Simulation summary

B3LYP-D4/C-PCM run on Al–O bond cleavage in AlCl2(H2O)-OAl(OH)2(H2O) (a cluster model of Al2O3) by HF together with H3O⁺ in aqueous solution, 3 extra explicit H2O, [preassociated etchant] = 1 M, via initial coordination of the entering group to the metal (remark: this method missed its lab check; the metal has fewer neighbors than in many solids, so may react far more easily than its film; the metal may hold too few waters; ωB97M-V's barriers on metals are below measured ones; forms with a further bridge, which can be much lower, were left out) finished: ΔG at 25 °C from the lower to the upper of the two points defining the ωB97M-V barrier = 27.2 kJ mol⁻¹
HISS run on H interstitial near the o-Hf0.5Zr0.5O2(100)/a-SiO2 interface, 6.4 Å from interface 1 in a-SiO2, bonded to 1 O for q = +1 and to 1 Si for q = -1 (remark: one site in one model; shallow levels aren't counted; its depth differs with its charge) finished: favored charge state at E_F = E_V of orthorhombic Hf0.5Zr0.5O2 = 1 e, favoured charge state with the Fermi level at the conduction band edge of orthorhombic Hf0.5Zr0.5O2 = -1 e
r2SCAN run on polar orthorhombic (Pca21) ZrO2 with N on 3.12% of the anion sites and compensating vacancies on 1.56% of the O sites, clamped to the polar phase's (001) plane at +2% biaxial strain, in its own lowest orientation, Zr32O61N2 cell (remark: not checked against measurements) finished: smallest pseudocubic lattice constant = 5.020 Å, intermediate pseudocubic lattice parameter = 5.176 Å, largest pseudocubic lattice parameter = 5.387 Å
r2SCAN run on TiSi2 (Cmcm), C49 phase (a < c < b setting), uniaxial tensile stress along [100], all other stress components relaxed (remark: not checked against measurements; approximate; only a few wavevectors were tested) finished: σ_true at first loss of stability (elastic instability) = 22.7 GPa, critical engineering tensile strain ε_c for the first lattice instability = 13.7 %